- alpha-GaN, rhodium interstitial (Rh$_{i}$), total magnetization (μB): 1 for q = +2, 2 for q = +1: r2SCAN meta-GGA (remark: this method missed its lab check) (2+/+) double donor level above the valence band 0.97 eV, (2+/+) double donor level below the conduction band 1.39 eV
- Br_Te point defect in suspended monolayer 2H-MoTe$_2$: dielectric-dependent range-separated hybrid r2SCAN (remark: such values missed their lab check) (+/0) donor level above the valence band 1.11 eV, (+/0) donor level below the conduction band 0.79 eV, absolute (+1/0) transition level (vacuum level = 0) -4.29 eV, (0/−) acceptor level above the valence band 1.66 eV, (0/−) acceptor level below the conduction band 0.24 eV, absolute (0/-1) transition level (vacuum level = 0) -3.74 eV
- As_Se point defect in suspended monolayer 2H-MoSe$_2$: r2SCAN+rVV10 (remark: such values missed their lab check) (0/−) acceptor level above the valence band 0.43 eV, (0/−) acceptor level below the conduction band 1.14 eV, absolute (0/-1) transition level (vacuum level = 0) -5.15 eV
- an adatom of Ni on free-standing monolayer 1T-HfS2: rev-vdW-DF2 (remark: such values missed their lab check) (+/0) donor level above the valence band 0.08 eV, (+/0) donor level below the conduction band 1.14 eV, absolute (+1/0) transition level (vacuum level = 0) -6.44 eV
- wurtzite AlN, tantalum incorporated on the aluminum sublattice (TaAl), charge-state-specific ground-state geometry: HSE06 hybrid DFT (remark: not checked against measurements) (+/0) donor level above the valence band 4.02 eV, shift per unit pressure of the (+1/0) defect level measured from the valence band edge, E$_T$ − E$_V$ 5 meV/GPa, d[E$_C$ − ε(+1/0)]/dP 39 meV/GPa
- O interstitial in low-density amorphous InGaZnO$_4$ (5.24 g/cm³), averaged over sites: r2SCAN meta-GGA (remark: a learned potential made the glass; not checked against measurements, and a related check on crystals missed) (0/2−) transition level above the valence band 0.49 eV
- C-type Y$_2$O$_3$, nitrogen incorporated on the oxygen sublattice complexed with the hydrogen interstitial (N$_{O}$–H$_{i}$), charge-state-specific ground-state geometry: HSE06 hybrid DFT (remark: the pair may not be bound; not checked against measurements) (3+/0) transition level above the valence band 1.25 eV, shift per unit pressure of the (+3/0) defect level measured from the valence band edge, E$_T$ − E$_V$ -14 meV/GPa, d[E$_C$ − ε(+3/0)]/dP 43 meV/GPa
- Ni_W point defect in suspended monolayer 2H-WS$_2$: dielectric-dependent range-separated hybrid r2SCAN (remark: such values missed their lab check) (+/0) donor level above the valence band 0.66 eV, (+/0) donor level below the conduction band 2.27 eV, absolute (+1/0) transition level (vacuum level = 0) -5.77 eV, (0/−) acceptor level above the valence band 1.66 eV, (0/−) acceptor level below the conduction band 1.27 eV, absolute (0/-1) transition level (vacuum level = 0) -4.77 eV
- α-quartz SiO$_2$ (No. 154), platinum interstitial (Pt$_{i}$), charge-state-specific ground-state geometry: r2SCAN meta-GGA (remark: not checked against measurements) (+/0) donor level above the valence band 2.61 eV, shift per unit pressure of the (+1/0) defect level measured from the valence band edge, E$_T$ − E$_V$ 39 meV/GPa, d[E$_C$ − ε(+1/0)]/dP 54 meV/GPa
- Si-I, substitutional aluminum impurity complexed with a substitutional aluminum impurity (AlSi–AlSi), charge-state-specific ground-state geometry: HSE06 hybrid DFT (remark: the pair may not be bound) (−/2−) double acceptor level above the valence band 1.05 eV, shift per unit pressure of the (-1/-2) defect level measured from the valence band edge, E$_T$ − E$_V$ -2 meV/GPa, d[E$_C$ − ε(-1/-2)]/dP -16 meV/GPa
- interstitial molybdenum within the layer of free-standing single-layer 2H-WSe$_2$: rev-vdW-DF2 (remark: such values missed their lab check) (2+/+) double donor level above the valence band -0.29 eV, (2+/+) double donor level below the conduction band 1.89 eV, absolute (+2/+1) transition level (vacuum level = 0) -5.61 eV
- hexagonal CdS, iron interstitial (Fe$_{i}$): HSE06 hybrid DFT (remark: a lower state may be missing; less sure for a partly filled d or f shell; this method missed its lab check) (2+/+) double donor level above the valence band 1.52 eV, (2+/+) double donor level below the conduction band 0.70 eV
- oxygen interstitial (O_i) in a-In-Ga-Zn-O with In:Ga:Zn = 2:1:3, at a site where it rests at charge 0 as a peroxide ion, with O bonded to Zn at 1.95 Å, Zn at 2.13 Å, In at 2.24 Å, and O bonded to Zn at 2.02 Å, Ga at 2.16 Å, Zn at 2.47 Å: HSE06 (relaxed in HSE06) (remark: a learned potential made the glass; not checked against measurements, and a related check on crystals missed; one site in one model; includes a lasting rearrangement of the glass) (0/2−) transition level above the valence band 1.65 eV
- h-BN (P63/mmc), Ti on B's site: DD-RSH-CAM (remark: less sure for a partly filled d or f shell; a charge may not be stable; this method missed its lab check) (−/2−) double acceptor level above the valence band 6.49 eV, (−/2−) double acceptor level below the conduction band 0.24 eV
- α-quartz GeO$_2$, molybdenum interstitial (Mo$_{i}$): DD-RSH-CAM (remark: a lower state may be missing; less sure for a partly filled d or f shell; an unsure finite-size correction; the carriers may be the host's own; a charge may not be stable; the host's gap may be too wide; this method missed its lab check) (6+/5+) transition level above the valence band 1.47 eV, (6+/5+) transition level below the conduction band 7.20 eV
- ordered In$_{0.75}$Al$_{0.25}$As (No. 215), carbon incorporated on the aluminum sublattice (CAl), alloy with an ordered atomic arrangement: DD-RSH-CAM (remark: spin-orbit coupling matters here, and is left out; this method missed its lab check) (+/0) donor level above the valence band 1.08 eV, (+/0) donor level below the conduction band 0.07 eV
- 4H-SiC (P63mc), Pt on Si's site, on the hexagonal site of Si, net spin 2 μB at charge 0 and 3 μB at charge -1: HISS (remark: the spin is unsure; this method missed its lab check) (0/−) acceptor level above the valence band 1.91 eV, (0/−) acceptor level below the conduction band 1.77 eV
- hexagonal La2O3 (P-3m1), Cu on La's site, in its lowest form at each charge: DD-r2SCAN (remark: not checked against measurements) (−/2−) double acceptor level above the valence band 3.23 eV, shift per unit pressure of the (-1/-2) defect level measured from the valence band edge, E$_T$ − E$_V$ 63 meV/GPa, d[E$_C$ − ε(-1/-2)]/dP -60 meV/GPa
- ordered Ga$_{0.125}$Al$_{0.875}$N (No. 8), arsenic incorporated on the gallium sublattice (AsGa), alloy with an ordered atomic arrangement: HSE06 hybrid DFT (remark: the host's gap may be too narrow) (2+/0) transition level above the valence band 3.24 eV, (2+/0) transition level below the conduction band 1.99 eV, (0/2−) transition level above the valence band 4.53 eV, (0/2−) transition level below the conduction band 0.70 eV
- monoclinic ZrO$_2$, cadmium incorporated on the zirconium sublattice (CdZr): r2SCAN with HSE06 band edges + a polaron self-interaction correction (remark: a charge may not be stable; the host's gap may be too narrow; the carriers probably lie mostly on the host's atoms) (0/−) acceptor level above the valence band 1.16 eV, (0/−) acceptor level below the conduction band 4.04 eV, (−/2−) double acceptor level above the valence band 1.19 eV, (−/2−) double acceptor level below the conduction band 4.02 eV
- B-Ta$_2$O$_5$, cerium incorporated on the tantalum sublattice (CeTa): r2SCAN with HSE06 band edges (remark: less sure for a partly filled d or f shell; the host's gap is unsure; not checked against measurements) (+/−) transition level above the valence band 0.90 eV, (+/−) transition level below the conduction band 3.84 eV, (−/2−) double acceptor level above the valence band 3.85 eV, (−/2−) double acceptor level below the conduction band 0.89 eV
- hafnon (HfSiO$_4$), phosphorus interstitial (P$_{i}$): G0W0 from r2SCAN + r2SCAN relaxation energies (remark: a lower state may be missing; an unsure finite-size correction; the host's gap may be too narrow; not converged with the cell's size; not checked against measurements) (5+/3+) transition level above the valence band 2.96 eV, (3+/+) transition level above the valence band 4.22 eV
- corundum-type Ga$_2$O$_3$, molybdenum interstitial (Mo$_{i}$): G0W0 from r2SCAN + r2SCAN relaxation energies (remark: a lower state may be missing; less sure for a partly filled d or f shell; an unsure finite-size correction; the host's gap may be too narrow; the guest may have taken a host atom's site; not converged with the cell's size; not checked against measurements) (6+/5+) transition level above the valence band 1.46 eV
- 2H-MoS$_2$ (No. 194), boron incorporated on the molybdenum sublattice (BMo): DD-RSH-CAM (remark: this method missed its lab check) (0/−) acceptor level above the valence band 0.33 eV, (0/−) acceptor level below the conduction band 1.13 eV, (−/2−) double acceptor level above the valence band 1.03 eV, (−/2−) double acceptor level below the conduction band 0.43 eV
- monoclinic HfO2 (P21/c), Sr on Hf's site, net spin 0 μB at charge 0 and 1 μB at charge -1, in a metastable form at charge 0: r2SCAN meta-GGA (remark: one charge is never the lowest (negative U); this method missed its lab check) (0/−) acceptor level above the valence band 0.18 eV, (0/−) acceptor level below the conduction band 4.41 eV
- cubic In$_2$O$_3$, arsenic incorporated on the oxygen sublattice (AsO): r2SCAN with HSE06 band edges (remark: an unsure finite-size correction; a charge may not be stable; the host's gap may be too narrow; this method missed its lab check) (5+/4+) transition level above the valence band 1.41 eV, (5+/4+) transition level below the conduction band 1.19 eV, (4+/3+) transition level above the valence band 1.51 eV, (4+/3+) transition level below the conduction band 1.10 eV
- HfZrO4 (P21), B on O's site, an ordered alloy, on the 2a site with 2 Zr + 1 Hf + 1 O neighbours at a mean 2.21 Å: DD-RSH-CAM (remark: a charge may not be stable) (3+/2+) triple donor level above the valence band 4.50 eV, (3+/2+) triple donor level below the conduction band 2.24 eV, (2+/+) double donor level above the valence band 4.53 eV, (2+/+) double donor level below the conduction band 2.21 eV
- zinc blende InP, selenium incorporated on the phosphorus sublattice (SeP): HSE06 + a hydrogenic model with r2SCAN's band mass (remark: this method missed its lab check) (+/0) donor level above the valence band 1.42 eV, (+/0) donor level below the conduction band 0.00 eV; vs experiment: InP (F-43m): defect level below the conduction band = 7 meV (for Se, donor)
- CaF$_2$ (No. 225), ruthenium interstitial (Ru$_{i}$): DD-RSH-CAM (remark: a lower state may be missing; less sure for a partly filled d or f shell; the host's gap may be too wide; this method missed its lab check) (3+/2+) triple donor level above the valence band 5.76 eV, (3+/2+) triple donor level below the conduction band 7.59 eV, (2+/+) double donor level above the valence band 6.92 eV, (2+/+) double donor level below the conduction band 6.42 eV, (+/0) donor level above the valence band 10.83 eV, (+/0) donor level below the conduction band 2.52 eV
- α-Al$_2$O$_3$ (No. 167), oxygen self-interstitial complexed with the oxygen self-interstitial (O$_{i}$–O$_{i}$), charge-state-specific ground-state geometry: r2SCAN meta-GGA (remark: not checked against measurements) (2+/+) double donor level above the valence band 0.31 eV, shift per unit pressure of the (+2/+1) defect level measured from the valence band edge, E$_T$ − E$_V$ -18 meV/GPa, d[E$_C$ − ε(+2/+1)]/dP 67 meV/GPa
- CuAu-ordered Ga$_{0.5}$Al$_{0.5}$As (No. 115), nitrogen interstitial (N$_{i}$), alloy with an ordered atomic arrangement: G0W0 from r2SCAN + r2SCAN relaxation energies (remark: a lower state may be missing; not converged with the cell's size; not checked against measurements) (+/0) donor level above the valence band 0.26 eV, (0/−) acceptor level above the valence band 1.03 eV
- rhombohedral LiNbO$_3$ (No. 161), hydrogen interstitial (H$_{i}$): r2SCAN with HSE06 band edges + a polaron self-interaction correction (remark: a lower state may be missing; a charge may not be stable; the host's gap is unsure; not checked against measurements) (+/0) donor level above the valence band 4.32 eV, (+/0) donor level below the conduction band 0.71 eV